Computed values

* NiPd2 (space group Pnma), (210) surface: DFT-r2SCAN surface energy 1.54 J/m2
* rhombohedral NaSbF₆ (space group R-3, rhombohedral), (11-20)-oriented surface: DFT-r2SCAN surface energy 0.22 J/m2
* orthorhombic CoFe₂WP₂ (space group Pmn2₁, orthorhombic), (110)-oriented surface: DFT-r2SCAN surface energy 2.01 J/m2
* hexagonal In₃Rh₂Zr₃ (space group P-62m, hexagonal), (10-10)-oriented surface: DFT-r2SCAN surface energy 1.51 J/m2
* TiMnH (space group R3), (0001) surface: DFT-r2SCAN surface energy 1.28 J/m2
* Mg2ZnP2 (space group P3m1), (0001) surface: DFT-r2SCAN surface energy 0.71 J/m2
* cubic Cs₃Sb, (100)-oriented surface: r2SCAN+rVV10 surface energy 0.34 J/m2
* orthorhombic Ga₂Ni₃As (space group Pnma, orthorhombic), (120)-oriented surface, non-spin-polarized: DFT-PBEsol surface energy 1.49 J/m2